Calculated properties

| Crystal | Space group | System | Theory | Remark | Result |
|---|---|---|---|---|---|
| CdI2-type hafnium disulfide | - | bromine-on-sulfur substitution (Br_{S}), in the growth that favours it most, with chemical potentials relative to the elements of -1.53 eV for Br and -1.85 eV for S | r²SCAN+rVV10 with HSE06 band edges | not checked against measurements | defect formation energy at the valence band maximum (q = +1) -1.41 eV; formation energy with the Fermi level at midgap -0.48 eV |
| MgZn3Se4 | P-43m | sodium in an interstitial position (Na_{i}), an ordered alloy, in the growth that favours it most, with chemical potentials relative to the elements of -1.14 eV for Na | r²SCAN with HSE06 band edges + a hydrogenic model with r²SCAN's band mass | a lower state may be missing; not checked against measurements | defect formation energy at the valence band maximum (q = 0) 2.09 eV |
| Al7BN8 | Cm | barium-on-boron substitution (Ba_{B}), an ordered alloy, in the growth that favours it most, with chemical potentials relative to the elements of -1.12 eV for Ba and -1.72 eV for B | r²SCAN with HSE06 band edges | the host itself is unstable; the chemical potentials are unsure; not checked against measurements | defect formation energy at the valence band maximum (q = +2) 1.68 eV |
| Ge4SeS3 | P-1 | interstitial Ag, an ordered alloy, in the growth that favours it most, with chemical potentials relative to the elements of 0 eV for Ag | r²SCAN+rVV10 with HSE06 band edges | a lower state may be missing; the defect may not keep this charge in a larger cell; not checked against measurements | defect formation energy at the valence band maximum (q = +2) 0.63 eV |
| Aurivillius-phase strontium bismuth tantalate | Cmc2_1 | cerium-on-tantalum substitution (Ce_{Ta}), in the growth that favours it most, with chemical potentials relative to the elements of -8.97 eV for Ce and -8.93 eV for Ta | r²SCAN with HSE06 band edges | not checked against measurements | defect formation energy at the valence band maximum (q = +1) 1.29 eV; defect formation energy at the valence band maximum (q = -1) 3.39 eV; formation energy with the Fermi level at midgap 1.50 eV |
| lead zirconate | Pbam | chromium-on-lead substitution (Cr_{Pb}), on the 4g site with 4 O neighbours at a mean 2.50 Å, in the growth that favours it most, with chemical potentials relative to the elements of -2.4 eV for Cr and 0 eV for Pb | r²SCAN with HSE06 band edges | not converged with the cell's size; not checked against measurements | defect formation energy at the valence band maximum (q = -2) 9.18 eV |
| bixbyite scandium oxide | - | nitrogen in an interstitial position (N_{i}), with the pure elements as reservoirs | hybrid DFT (HSE06) | a lower state may be missing; not checked against measurements | defect formation energy at the valence band maximum (q = -1) 7.43 eV |
| Zn4SeS3 | P-43m | Co on Zn's site, an ordered alloy, in the growth that favours it most, with chemical potentials relative to the elements of 0 eV for Co and -0.91 eV for Zn | r²SCAN with HSE06 band edges | not converged with the cell's size; not checked against measurements | defect formation energy at the valence band maximum (q = +1) 0.10 eV |